Computed values

Crystal; Symmetry; Case; Method; Remark; Result
orthorhombic NiHfP; Pnma; crystal structure from r2SCAN, cell edges b, a, c in order of increasing length; r2SCAN meta-GGA; -; "specific Sharvin conductance, (001) plane 0.338 ×10¹⁵ S/m²; specific Sharvin conductance, (100) plane 0.436 ×10¹⁵ S/m²; specific Sharvin conductance, (010) plane 0.296 ×10¹⁵ S/m²; specific Sharvin conductance, (110) plane 0.336 ×10¹⁵ S/m²; specific Sharvin conductance, (101) plane 0.409 ×10¹⁵ S/m²; specific Sharvin conductance, (011) plane 0.310 ×10¹⁵ S/m²"
cubic Cu; Fm-3m; relaxed [100] tensile loading at a fixed hydrostatic pressure of −2 GPa, stress and strain measured from equilibrium at that pressure; r2SCAN meta-GGA; -; smallest Christoffel matrix eigenvalue ρv² over all directions at 10% tensile strain -1.5 GPa
Si-O scission by HF(aq) in Si(OH)3-OSn(OH)3 (Sn silicate cluster); -; associative attack at 1 molar etchant, with 3 more water molecules included explicitly; ωB97M-V/SMD//B3LYP-D4; "this method missed its lab check; the change with temperature is unreliable; the metal has fewer neighbors than in many solids, so may react far more easily than its film; the metal may hold too few waters; forms with a further bridge, which can be much lower, were left out"; "effective activation Gibbs energy at 80 °C (maximum rise above the lowest preceding minimum, reactants included) 57.6 kJ/mol; log10 of the pseudo-first-order Eyring rate constant per bond in s⁻¹ at 80 °C and 1 mol/L etchant 4.3"
monoclinic ZnGaInO4; P2/m; O–Mg defect pair (O_i–Mg_Zn), cation-ordered cell, minimum-energy defect configuration for every charge state; DD-r2SCAN; not checked against measurements; "lowest eigenvalue of the elastic dipole tensor in charge state -2, with the Fermi level at the VBM (positive for lattice expansion) -2.1 eV; median eigenvalue of P_ij for q = -2 and E_F = E_v (positive = lattice expansion) 10.7 eV; largest elastic dipole eigenvalue at charge -2, Fermi energy at the valence-band maximum (positive if the lattice expands) 16.2 eV"
*SiF2I → *SiFI + *F on NiSi2(111) (Si-terminated); -; -; RPBE//rev-vdW-DF2; -; barrier height from the adsorbed reactant to the transition state 1.11 eV
amorphous SiO2 with one OH group to six Si (modelled as Si36O75H6); -; reaction Si-OH + NH3 → Si-NH2 + H2O of one molecule with one Si-OH bond, at one 1.61 Å bond picked as typical, with the attacked Si bonded to 4 O, and the leaving O to 1 H and 1 Si at an angle of 125° to the bond; PBE0-D3(BJ) on r2SCAN+rVV10 geometries; "the same calculation in r2SCAN+rVV10 missed its lab check on reaction energies; the glass is a bond-switching model"; net reaction energy (zero at infinitely separated molecule and glass, byproduct evolved as free gas, exothermic negative) 0.44 eV
In-Ga-Zn oxide (amorphous, 4:2:3 metal atomic ratio); -; "O atom (bonded to 2 In and 2 Zn; 3.73 Å from the defect) at interstitial H (charge +1; as a hydroxyl; nearest metals Zn at 2.3 Å, In at 2.6 Å, In at 2.6 Å, Zn at 2.6 Å and In at 3.0 Å)"; r2SCAN meta-GGA; "not checked against measurements; a learned potential made the glass; the structure isn't a minimum in HSE06; includes a lasting rearrangement of the glass; without the cell's charged background, about 0.2 eV higher per unit of positive charge; with the core hole its sign may differ"; "ΔE_B(O 1s, initial state) with respect to the pristine-film O average 0.40 eV; change in the atom's initial-state O 1s binding energy on introducing the defect -0.18 eV"
amorphous SiO2 with 4.1 OH per nm²; -; "reaction [C5H9O2]* + HfCp(NMe2)3 → NMe2* + [C5H9O2]Hf(C5H5)(NMe2)2 (HfCp(NMe2)3 = (cyclopentadienyl)tris(dimethylamido)hafnium) at a full inhibitor layer of pivalic acid (bound by tBuCOOH + OH* → C5H9O2* + H2O; 2.8 per nm²), less one molecule per cell,, 1.45 nm² cell"; optB88-vdW//r2SCAN+rVV10; "not checked against measurements; one patch of a glass that a learned potential made; the slab has a lower form"; "reaction energy with the products still adsorbed, referenced to the separated reactants -1.95 eV; ΔE, separated reactants → separated products -0.44 eV"